PBEsol run on HfTa4NbC6 (space group P3m1), uniaxial strain ε = -1.2% along [11-20] finished: mean lateral strain ε_lat = 0.296 %
PBEsol run on MgZnO2 (space group P3m1), uniaxial strain ε = +0.75% along [0001] finished: mean lateral strain ε_lat = -0.236 %
PBEsol run on GeSi4 (space group R3m), uniaxial strain ε = -1.5% along [11-20] finished: mean lateral strain ε_lat = 0.314 %
PBE run on Mg2TiSiO6 (space group R3), uniaxial strain ε = +2% along [0001] finished: mean lateral strain ε_lat = -0.297 %
PBE run on Lu3NiGa5 (space group P-62m), uniaxial strain ε = -0.5% along [0001] finished: mean lateral strain ε_lat = 0.120 %
r²SCAN run on monoclinic Li2SO4, uniaxial strain ε = -0.75% along [010] finished: mean lateral strain ε_lat = 0.253 %
PBEsol run on AlTiNbO6 (space group P42nm), uniaxial strain ε = +1% along [110] finished: mean lateral strain ε_lat = -0.131 %
PBEsol run on ScTlSe2 (space group R-3m), uniaxial strain ε = -2.4% along [0001] finished: mean lateral strain ε_lat = 0.771 %
PBE run on SiC (space group R-3m), uniaxial strain ε = +1.6% along [11-20] finished: mean lateral strain ε_lat = -0.195 %
PBEsol run on IrCo2 (space group P-3m1), uniaxial strain ε = -1.2% along [0001] (remark: not the ground state) finished: mean lateral strain ε_lat = 0.229 %
PBEsol run on Cu2SeTe (space group P-6m2), -1.6% uniaxial strain along [0001] finished: mean lateral strain ε_lat = 0.577 %
LDA run on CoNi3Si8 (space group R-3m), -2% uniaxial strain along [100] finished: mean lateral strain ε_lat = 0.637 %
PBE run on Fe2RhNi (space group P4/mmm), uniaxial strain ε = -1.5% along [001] finished: mean lateral strain ε_lat = 0.531 %
PBE run on InGa3N4 (space group P3m1), -0.8% uniaxial strain along [0001] finished: mean lateral strain ε_lat = 0.180 %
PBEsol run on PbSrTi2O6 (space group P4mm), uniaxial strain ε = -3% along [110] finished: mean lateral strain ε_lat = 1.201 %
PBEsol run on In6AlP4As3 (space group R3m), +0.5% uniaxial strain along [0001] finished: mean lateral strain ε_lat = -0.116 %